CaPt2Al2 (space group I4/mmm), (102) facet by DFT-r2SCAN → surface energy γ 1.29 J/m²
CsGaS2-mC16 (space group C2/c), (010) surface by r²SCAN+rVV10 → surface energy γ 0.18 J/m²
germanium phosphide (GeP) (space group P42/m), (110) facet by DFT-r2SCAN → surface energy γ 0.36 J/m²
AgSb3 (space group R-3m), (10-17) facet by r²SCAN+rVV10 (remark: perhaps lowered by a distortion) → surface energy γ 0.56 J/m²
Ge3SiS8 (space group P-4), (101) facet by r²SCAN+rVV10 → surface energy γ 0.72 J/m²
Be3SiAs2Se2 (space group Pmc21), (010) facet by DFT-r2SCAN → surface energy γ 0.47 J/m²
Gd2Ni2O7 (space group Fd-3m), (331) surface by DFT-r2SCAN (remark: may be polar) → surface energy γ 1.26 J/m²
TaMo3 (space group Immm), (121) surface by DFT-r2SCAN → surface energy γ 3.35 J/m²
Ca3Pb2Si3O11 (space group P3), (11-20) surface by DFT-r2SCAN (remark: may be polar) → surface energy γ 0.95 J/m²
NaSiAsS (space group Amm2), (100) facet by r²SCAN+rVV10 → surface energy γ 0.12 J/m²
YRe2SiC (space group Cmcm), (001) facet by DFT-r2SCAN → surface energy γ 2.19 J/m²
Ba2PtIn2As3 (space group P-6m2), (0001) surface by r²SCAN+rVV10 → surface energy γ 0.94 J/m²